LAK ΔSCF on r2SCAN geometries run on amorphous mixed oxide of indium, gallium and zinc in the atomic proportions 2:2:1, In atom (neighbours O at 2.10, 2.14, 2.15 and 2.18 Å; H at 1.98 Å; nearest metal Ga at 3.21 Å; 1.98 Å from the defect) at interstitial H (charge -1; as H on metal; nearest metals In at 2.0 Å, Ga at 2.1 Å, In at 2.2 Å, Ga at 2.6 Å and Ga at 3.0 Å) (remark: not checked against measurements; a learned potential made the glass; usually not the lowest form at this charge; without the cell's charged background, about 0.2 eV higher per unit of positive charge) finished: core-electron binding energy shift ΔCEBE of In 3d from the In mean in the defect-free film = -0.21 eV
HSE06 ΔSCF on r2SCAN geometries run on InGaZnO4 (amorphous, low density, 5.24 g/cm³), In atom (neighbours O at 2.10, 2.10, 2.11 and 2.15 Å; H at 1.85 Å; nearest metal Zn at 3.25 Å; 1.85 Å from the defect) at interstitial H (charge -1; as H on metal; nearest metals In at 1.9 Å, In at 2.1 Å, Ga at 3.1 Å, Zn at 3.3 Å and Zn at 3.5 Å) (remark: not checked against measurements; a learned potential made the glass; usually not the lowest form at this charge; without the cell's charged background, about 0.2 eV higher per unit of positive charge) finished: core-electron binding energy shift ΔCEBE of In 3d from the In mean in the defect-free film = -0.44 eV
r2SCAN ΔSCF run on a-In-Ga-O (cation ratio In:Ga = 1:1), In atom (with a share of the trapped electrons; neighbours O at 2.12, 2.31, 2.34, 2.37 and 2.48 Å; nearest metal In at 2.98 Å; 1.89 Å from the defect) at an O vacancy (charge 0; the missing O was bonded to 3 In; nearest metals In at 1.7 Å, In at 1.9 Å, In at 2.6 Å, Ga at 3.4 Å and Ga at 3.5 Å) (remark: not checked against measurements; a learned potential made the glass) finished: core-electron binding energy shift ΔCEBE of In 3d from the In mean in the defect-free film = -0.13 eV
LAK ΔSCF on r2SCAN geometries run on amorphous In-Ga-Zn oxide (In:Ga:Zn = 3:1:2), In atom (with a share of the trapped electrons; neighbours O at 2.18, 2.21, 2.27, 2.29 and 2.33 Å; nearest metal In at 2.88 Å; 3.69 Å from the defect) at interstitial H (charge -1; as a hydroxyl; nearest metals Zn at 2.3 Å, Zn at 2.5 Å, In at 2.8 Å, In at 2.8 Å and Zn at 2.9 Å) (remark: not checked against measurements; a learned potential made the glass; it may ionize in a larger cell; metals trap two of the electrons, and in HSE06 such forms are almost never as stable as charge +1; without the cell's charged background, about 0.2 eV higher per unit of positive charge) finished: core-electron binding energy shift ΔCEBE of In 3d from the In mean in the defect-free film = -0.77 eV
r2SCAN ΔSCF run on glassy In2O3, In atom (neighbours O at 2.13, 2.15, 2.16 and 2.17 Å; H at 1.89 Å; nearest metal In at 3.25 Å; 1.89 Å from the defect) at an O vacancy holding two H (charge 0; as two H on metals; the missing O was bonded to 4 In; nearest metals In at 2.1 Å, In at 2.4 Å, In at 2.7 Å, In at 2.8 Å and In at 3.5 Å) (remark: not checked against measurements; a learned potential made the glass; includes a lasting rearrangement of the glass) finished: core-electron binding energy shift ΔCEBE of In 3d from the In mean in the defect-free film = 0.55 eV
r2SCAN ΔSCF run on amorphous mixed oxide of indium, gallium and zinc in the atomic proportions 4:2:3, In atom (with a share of the trapped electrons; neighbours O at 2.13, 2.13 and 2.26 Å; nearest metal In at 2.81 Å; 1.49 Å from the defect) at an O vacancy (charge 0; the missing O was bonded to 3 In; nearest metals In at 1.5 Å, In at 2.1 Å, In at 2.5 Å, Zn at 2.8 Å and Zn at 3.3 Å) (remark: not checked against measurements; a learned potential made the glass) finished: core-electron binding energy shift ΔCEBE of In 3d from the In mean in the defect-free film = 0.03 eV
PBEsol ΔSCF on HSE06 geometries run on amorphous Al2O3/amorphous In3GaZn2O8 heterostructure, In atom (bonded to 6 O at 2.11 to 2.31 Å; 1.1 Å into the amorphous In3GaZn2O8 from the interface) in a stack (remark: atoms' shifts narrowly missed their lab check; one small model of the interface) finished: In 3d XPS peak shift towards higher binding energy from the average position inside the amorphous In3GaZn2O8 = 0.26 eV, initial-state (IS) term of the In 3d core-level shift (CLS) with the mean line inside the amorphous In3GaZn2O8 taken as zero = 0.11 eV, core-hole screening contribution to the In 3d shift with respect to the average line in the interior of the amorphous In3GaZn2O8 = 0.15 eV
LAK ΔSCF on r2SCAN geometries run on amorphous mixed oxide of indium, gallium and zinc in the atomic proportions 2:1:1, In atom (with a share of the trapped electrons; neighbours O at 2.16, 2.18, 2.19, 2.23 and 2.65 Å; nearest metal In at 2.83 Å; 5.0 Å from the defect) at interstitial H (charge -1; as a hydroxyl; nearest metals Zn at 2.3 Å, In at 2.6 Å, In at 2.7 Å, In at 3.0 Å and In at 3.0 Å) (remark: not checked against measurements; a learned potential made the glass; it may ionize in a larger cell; metals trap two of the electrons, and in HSE06 such forms are almost never as stable as charge +1; without the cell's charged background, about 0.2 eV higher per unit of positive charge) finished: core-electron binding energy shift ΔCEBE of In 3d from the In mean in the defect-free film = -0.82 eV
LAK ΔSCF on r2SCAN geometries run on amorphous mixed oxide of indium, gallium and zinc in the atomic proportions 1:3:2, In atom (neighbours O at 2.18, 2.24 and 2.29 Å; H at 1.86 Å; nearest metal Zn at 2.68 Å; 1.86 Å from the defect) at an O vacancy holding one H (charge -1; as H on metal; the missing O was bonded to 2 In, 1 Ga and 1 Zn; nearest metals In at 2.0 Å, In at 2.2 Å, Ga at 2.2 Å, Zn at 2.3 Å and Ga at 3.5 Å) (remark: not checked against measurements; a learned potential made the glass; metals trap two of the electrons, and in HSE06 such forms are almost never as stable as charge +1; without the cell's charged background, about 0.2 eV higher per unit of positive charge) finished: core-electron binding energy shift ΔCEBE of In 3d from the In mean in the defect-free film = 0.19 eV
LAK ΔSCF on r2SCAN geometries run on a-In-Ga-O (cation ratio In:Ga = 3:1), metal atom (of those within 4 Å) whose 1s level changes most at interstitial H (charge +1) (remark: not checked against measurements; a learned potential made the glass; without the cell's charged background, about 0.2 eV higher per unit of positive charge; some sites include a lasting rearrangement of the glass) finished: mean shift in In 3d core-electron binding energy (ΔCEBE) across 12 sites where the atom is indium, measured from that element's average in the defect-free film = 0.16 eV, lower end of the range of In 3d binding-energy shifts ΔE_b at 12 In sites (zero at the In mean of the film without defects) = -0.45 eV, In 3d binding energy minus its mean over In atoms in the defect-free film, highest of 12 sites where the atom in question is In = 0.70 eV, In 3d core-level shift (CLS) averaged over the 4 sites with 5 O as bonded neighbours and referenced to the mean In binding energy in the defect-free film = 0.27 eV, In 3d core-level shift (CLS) averaged over the 7 sites with 6 O as bonded neighbours and referenced to the mean In binding energy in the defect-free film = 0.13 eV
r2SCAN ΔSCF run on amorphous In-Ga-Zn oxide (In:Ga:Zn = 5:1:3), random atom, defect-free (remark: not checked against measurements; a learned potential made the glass) finished: In 3d chemical shift with respect to the average In 3d binding energy in the defect-free film, highest of 8 sites = 0.41 eV, 1-sigma scatter of the indium 3d core-electron binding energy shift (ΔCEBE) across 8 sites = 0.21 eV, O 1s BE shift vs. the defect-free film's O mean (average of 32 sites) = -0.06 eV, O 1s core-level binding energy shift relative to the O average in the defect-free film (minimum over 32 sites) = -0.88 eV, O 1s chemical shift with respect to the average O 1s binding energy in the defect-free film, highest of 32 sites = 0.82 eV, 1-sigma scatter of the oxygen 1s core-electron binding energy shift (ΔCEBE) across 32 sites = 0.38 eV
HSE06 ΔSCF on r2SCAN geometries run on a-In-Ga-O (cation ratio In:Ga = 1:2), In atom (with a share of the trapped electrons; neighbours O at 2.13, 2.15 and 2.36 Å; nearest metal Ga at 2.79 Å; 1.96 Å from the defect) at an O vacancy holding one H (charge -1; as H on metal; the missing O was bonded to 2 In and 1 Ga; nearest metals Ga at 1.5 Å, In at 2.0 Å, In at 2.4 Å, Ga at 3.0 Å and Ga at 3.4 Å) (remark: not checked against measurements; a learned potential made the glass; metals trap two of the electrons, and in HSE06 such forms are almost never as stable as charge +1; without the cell's charged background, about 0.2 eV higher per unit of positive charge) finished: core-electron binding energy shift ΔCEBE of In 3d from the In mean in the defect-free film = -0.77 eV